compound & space group & system & functional & remark & result \\
\hline
diffusion of the Co self-interstitial along the coincidence interface of B20 CoSi(001) with TiN(001) & - & matched at 4:9 surface cells, rotated by 0°, TiN strained by -2.4% and -2.4% & r²SCAN & this method missed its lab check; an idealized interface; a path might leave an antisite behind; the host has moments that may be an artifact; not relaxed in its magnetic state; the interface was relaxed in a higher electronic state & migration barrier (along [100]) 1.87 eV; migration barrier (along [010]) 1.87 eV; migration barrier in the easiest direction minus the bulk's 0.47 eV; migration barrier in the easiest direction minus the bulk's, plus the segregation energy -3.89 eV \\
zincblende ZnTe & - & H hopping between interstitial positions, path: the lowest for long-range travel, charge -1 & HSE06 & not checked against measurements & migration barrier 0.95 eV \\
TiC & #225 & vacancy-assisted Cu migration, on C's site, paired with a vacancy of C & PBEsol on r2SCAN geometries & not checked against measurements; activation energies built on it missed their lab check & migration barrier (in all three dimensions) 2.64 eV; top of the highest hop in which the guest moves (above the lowest guest-vacancy pair) 1.13 eV \\
monoclinic ZrO2 & P21/c & K migration by the interstitial mechanism, path: the lowest for long-range travel along one line, charge +1 & HSE06 & not checked against measurements & migration barrier 2.07 eV \\
HfN & #225 & vacancy-assisted Au migration, on N's site, paired with a vacancy of N & RPBE on r2SCAN geometries & not checked against measurements; activation energies built on it missed their lab check & migration barrier (in all three dimensions) 3.24 eV; top of the highest hop in which the guest moves (above the lowest guest-vacancy pair) 3.24 eV \\
TiB₂ & #191 & vacancy-assisted Ni migration, on Ti's site, paired with a vacancy of Ti & r²SCAN & not checked against measurements; an upper bound; activation energies built on it missed their lab check & migration barrier (within the (001) plane) 4.71 eV; upper bound on the migration barrier (in all three dimensions) 8.65 eV; top of the highest hop in which the guest moves (above the lowest guest-vacancy pair) 1.36 eV \\
Ni₂Si & #62 & substitutional Si on the Ni sublattice paired with a single Ni vacancy & PBEsol & the same calculation in r2SCAN missed its lab check on diffusion in compounds & migration barrier (along c) 1.52 eV; activation energy of diffusion, formation plus migration (along c, stoichiometric crystal at 300 °C) 4.47 eV; migration barrier counted from the lowest metastable state on its path (along c) 1.41 eV \\
WSi₂ & #139 & vacancy-assisted Sn migration, on Si's site, paired with a vacancy of Si & r²SCAN & not checked against measurements; activation energies built on it missed their lab check & migration barrier (within the (001) plane) 0.91 eV; upper bound on the migration barrier (in all three dimensions) 1.82 eV; top of the highest hop in which the guest moves (above the lowest guest-vacancy pair) 0.63 eV \\
TiTaN₂ & #141 & diffusion of the Cu_{N}-V_{N} complex, an ordered alloy & r²SCAN & not checked against measurements; activation energies built on it missed their lab check & migration barrier (along [010]) 2.62 eV; upper bound on the migration barrier (in all three dimensions) 2.83 eV; top of the highest hop in which the guest moves (above the lowest guest-vacancy pair) 2.01 eV \\
the Si vacancy on Si-terminated I4/mmm Pt2Si(001) & - & ideal cut, lowest-energy termination & r²SCAN & this method missed its lab check on pure metals' adatoms; this ideal face wouldn't be stable in equilibrium & migration barrier 1.43 eV \\
diffusion of the Si self-interstitial along the coincidence interface of tetragonal MoSi2(110) with bcc Ta(110) & - & matched at 3:7 surface cells, rotated by 24.7°, Ta strained by 1.4% and -3.1% & RPBE & the same calculation in r2SCAN missed its lab check; an idealized interface & migration barrier (along [-111]) 0.99 eV; migration barrier (in the plane, perpendicular to [-111]) 0.99 eV; migration barrier in the easiest direction minus the bulk's 0.60 eV; migration barrier in the easiest direction minus the bulk's, plus the segregation energy -2.87 eV \\
WC & P-6m2 & Na migration by the vacancy mechanism, on W's site, paired with a vacancy of W & RPBE on r2SCAN geometries & not checked against measurements; activation energies built on it missed their lab check & migration barrier (within the (001) plane) 3.80 eV; upper bound on the migration barrier (in all three dimensions) 4.12 eV; top of the highest hop in which the guest moves (above the lowest guest-vacancy pair) 1.16 eV \\
NiSi & #62 & Na hopping between interstitial positions, axes b < a < c & optB86b-vdW on r2SCAN geometries & not checked against measurements & migration barrier (along [010]) 1.97 eV; migration barrier (in all three dimensions) 2.01 eV; solution energy at the highest saddle (against bulk Na) 5.85 eV; energy of the true interstitial above the lowest form, where it takes a host atom's site 0.60 eV; migration barrier as a true interstitial, never resting on a host atom's site 1.77 eV \\
Ti5Si3 & P63/mcm & interstitial Si & r²SCAN & this method missed its lab check on diffusion in compounds; uses lower magnetic states in which it wasn't relaxed & migration barrier (along c) 2.52 eV; activation energy of diffusion, formation plus migration (along c, stoichiometric crystal at 300 °C) 4.13 eV \\
3C-SiC & #216 & Cu hopping between interstitial positions, path: the lowest for long-range travel, charge +1 & r²SCAN & not checked against measurements & migration barrier 1.70 eV; migration volume (positive if pressure raises the barrier) 1.9 Å³; slope of the migration barrier with tensile biaxial strain in the (001) plane -36 meV/%; slope of the migration barrier with tensile strain under uniaxial stress along [110] (minimum over orientations) -52 meV/%; slope of the migration barrier with tensile strain under uniaxial stress along [110] (maximum over orientations) 13 meV/% \\
face-centered cubic Rh & - & diffusion of the Ta_{Rh}-V_{Rh} complex, path: the lowest for long-range travel & RPBE & - & migration barrier 1.74 eV \\
RuAl & #221 & vacancy-assisted Fe migration, on Ru's site, paired with a vacancy of Ru & RPBE on r2SCAN geometries & not checked against measurements; an upper bound; activation energies built on it missed their lab check & migration barrier (in all three dimensions) 2.15 eV; top of the highest hop in which the guest moves (above the lowest guest-vacancy pair) 1.81 eV \\
TiSi₂ & #70 & vacancy-assisted Mo migration, on Ti's site, paired with a vacancy of Ti, axes a < b < c & RPBE on r2SCAN geometries & not checked against measurements; activation energies built on it missed their lab check & migration barrier (in all three dimensions) 4.86 eV; top of the highest hop in which the guest moves (above the lowest guest-vacancy pair) 4.86 eV \\
Ti2CN & I41/amd & Al migration by the vacancy mechanism, an ordered alloy, on Ti's site, paired with a vacancy of Ti & PBEsol on r2SCAN geometries & not checked against measurements; activation energies built on it missed their lab check & migration barrier (in all three dimensions) 4.37 eV; top of the highest hop in which the guest moves (above the lowest guest-vacancy pair) 2.60 eV \\
single aluminum adatom on the aluminum/rhodium-terminated (110) face of CsCl-structured RhAl & - & ideal cut & PBEsol & the same calculation in r2SCAN missed its lab check on pure metals' adatoms & migration barrier (along [001]) 0.79 eV; activation energy of diffusion, formation plus migration (along [001], stoichiometric crystal at 300 °C) 1.61 eV; migration barrier (across [001]) 0.80 eV; activation energy of diffusion, formation plus migration (across [001], stoichiometric crystal at 300 °C) 1.62 eV \\
β-Si₃N₄ & - & Ti hopping between interstitial positions, path: the lowest for long-range travel along one line, charge +2 & HSE06 & not checked against measurements & migration barrier 0.72 eV; migration volume (positive if pressure raises the barrier) 0.1 Å³ \\
the Al adatom on Al-terminated L12 Al3Sc(210) & - & ideal cut, lowest-energy termination & RPBE & the same calculation in r2SCAN missed its lab check on pure metals' adatoms; this ideal face wouldn't be stable in equilibrium & migration barrier (along [001]) 0.11 eV; migration barrier (across [001]) 1.60 eV; migration barrier counted from the lowest metastable state on its path (across [001]) 1.52 eV \\
single Ir adatom on the fcc Ir (311) surface & - & in a larger cell of 165 sites, ideal cut & PBEsol & the same calculation in r2SCAN missed its lab check & migration barrier (along [0-11]) 1.05 eV; migration barrier (across [0-11]) 1.80 eV \\
α-Al₂O₃ & - & Ru hopping between interstitial positions, path: the lowest for long-range travel along one line, charge +2 & PBEsol & not checked against measurements & migration barrier 4.68 eV; migration volume (positive if pressure raises the barrier) 5.7 Å³; slope of the migration barrier with tensile biaxial strain in the (001) plane -100 meV/%; slope of the migration barrier with tensile strain under uniaxial stress along [100] (minimum over orientations) -117 meV/%; slope of the migration barrier with tensile strain under uniaxial stress along [100] (maximum over orientations) 28 meV/% \\
Si vacancy on the Si termination of B20-phase RhSi(110) & - & ideal cut, lowest-energy termination & r²SCAN & this method missed its lab check on pure metals' adatoms & migration barrier (along [001]) 1.76 eV; activation energy of diffusion, formation plus migration (along [001], stoichiometric crystal at 300 °C) 2.41 eV \\
Sc adatom on Al/Sc-terminated C15 Al2Sc(110) & - & ideal cut, lowest-energy termination & RPBE & the same calculation in r2SCAN missed its lab check on pure metals' adatoms; its lowest form is Sc on Al's site plus Al adatom; a lower path may exist; no saddle was resolved above the path's highest minimum; the saddle point is unconfirmed; uses lower magnetic states in which it wasn't relaxed; this ideal face wouldn't be stable in equilibrium & migration barrier (across [-110]) 2.10 eV; activation energy of diffusion, formation plus migration (across [-110], stoichiometric crystal at 300 °C) 2.63 eV; migration barrier counted from the lowest metastable state on its path (across [-110]) 1.66 eV \\
WN & Pm-3m & Ru migration by the interstitial mechanism & optB86b-vdW on r2SCAN geometries & not checked against measurements; a lower path may be missing & migration barrier (in all three dimensions) 4.85 eV; solution energy at the highest saddle (against bulk Ru) 6.55 eV \\
ZrN & #225 & vacancy-assisted Ru migration, on Zr's site, paired with a vacancy of Zr & r²SCAN & not checked against measurements; a lower path may be missing; activation energies built on it missed their lab check & migration barrier (in all three dimensions) 2.70 eV; top of the highest hop in which the guest moves (above the lowest guest-vacancy pair) 2.70 eV \\
TaN & P-6m2 & Ru migration by the vacancy mechanism, on Ta's site, paired with a vacancy of Ta & HSE06 on r2SCAN geometries & not checked against measurements; a hybrid on so coarse a k-mesh is unreliable in a metal; activation energies built on it missed their lab check & migration barrier (within the (001) plane) 3.51 eV \\
diffusion of the Mo vacancy along the (211) twin boundary in C11b MoSi2 & - & - & RPBE & not checked against measurements & migration barrier (along [1-20]) 2.99 eV; migration barrier (along [21-5]) 2.99 eV; migration barrier in the easiest direction minus the bulk's -2.34 eV; migration barrier in the easiest direction minus the bulk's, plus the segregation energy -2.93 eV \\
wurtzite AlN & P63mc & V migration by the interstitial mechanism, path: the lowest for long-range travel within one plane, charge +2 & PBEsol & depends on the cell's size; not checked against measurements & migration barrier 2.62 eV \\
monoclinic HfO₂ & - & S hopping between interstitial positions, path: the lowest for long-range travel within one plane, charge +2 & HSE06 & not checked against measurements & migration barrier 2.46 eV \\